With LDA, we obtain for a sheet of SnSTe (P3m1) (4 layers) a work function of 5.7 eV.